When the BaMgO2(100) surface (space group P4/nmm, No. 129) (thickness t = 9.8 Å) is calculated with HISS, the ionization potential is 5.3 eV.

When a (001) slab of Pb2O3 (lead sesquioxide) (space group P21/c, No. 14) (thickness t = 14.4 Å) is calculated with DFT (PBEsol), the ionization potential is 5.5 eV.

When the In5PAs4(100) surface (space group Imm2, No. 44) (thickness t = 6.4 Å) is calculated with WC, the ionization potential is 5.0 eV.

When the Bi3InSe6(100) surface (space group Cmc21, No. 36) (thickness t = 11.5 Å) is calculated with DFT (PBEsol), the ionization potential is 5.0 eV.

We ran hybrid DFT (HSE06) on the InAl3Sb4(11-20) surface (space group R3m, No. 160) (thickness t = 8.8 Å) and found that its ionization potential is 5.2 eV.

When the KRhSe2(10-10) surface (space group P-3m1, No. 164) (thickness t = 16.5 Å) is calculated with LAK, the ionization potential is 3.4 eV.

We ran rVV10 on a two-dimensional structure of Cu2SnCl6 (space group R-3, No. 148) (2-layer) and found that its ionization potential is 6.2 eV.

When the Ba2AgAuAs2(11-20) surface (space group P-6m2, No. 187) (thickness t = 6.8 Å) is calculated with DFT (r2SCAN), the ionization potential is 3.6 eV.